Simulation summary

SrGe2Si2 (space group P-3m1) / PBE+D3 / DOS near E_F (about ±0.2 eV) 0.233 states/eV per atom
HfNbSnO6 (space group Imm2) / PBE (remark: doubtful) / DOS near E_F (about ±0.2 eV) 0.144 states/eV per atom
NiAu (space group R-3m), (0001) biaxial strain, ε = -2% / PBE / DOS near E_F (about ±0.2 eV) 1.222 states/eV per atom / Fermi velocity averaged over the Fermi surface 2.980 10⁵ m/s / spin polarization ratio near the Fermi energy -65.09 % / maximum site-projected spin moment 0.422 μB / E_strain 9.610 meV per atom / mean in-plane normal stress in the tension-positive convention -5.776 GPa
W3Mn (space group R-3m), fixed W3Re cell / PBEsol / DOS near E_F (about ±0.2 eV) 0.837 states/eV per atom / Fermi velocity averaged over the Fermi surface 4.131 10⁵ m/s / spin polarization ratio near the Fermi energy 44.53 % / maximum site-projected spin moment 1.792 μB
Ti4CN3 (space group Pm-3m), at 7.5 gigapascals / LDA / DOS near E_F (about ±0.2 eV) 0.350 states/eV per atom
LiHfZr2 (space group Pmm2) / PBEsol / DOS near E_F (about ±0.2 eV) 1.220 states/eV per atom
In2NAs (space group R3m), +2% uniaxial deformation along [0001], cell otherwise fixed / LDA / DOS near E_F (about ±0.2 eV) 0.161 states/eV per atom
PtPd2Cd (space group C2/m), (100) biaxial strain, ε = +1.5% / PBE / DOS near E_F (about ±0.2 eV) 0.848 states/eV per atom / Fermi velocity averaged over the Fermi surface 3.262 10⁵ m/s